formula	system	method	remark	segregation energy from the film's middle (negative if favorable) [eV per Ba]
freestanding Hf$_{0.5}$Zr$_{0.5}$O$_2$ membrane with (100) faces and 6 cation layers, derived from the polar oIII polymorph (Pca2_1)	polar c axis, alternate Hf and Zr layers, 1 × 2 in-plane cell, bare surfaces, 1 Ba-for-Hf substitution and 1 O vacancy per 51 Å² cell, dopants in the next-to-outermost cation plane at the face that had the lower vacuum level before doping	one-shot HSE06 on r2SCAN+rVV10 orbitals and geometries	the same calculation in r2SCAN+rVV10 missed its lab check; includes a lasting rearrangement of the host	-0.846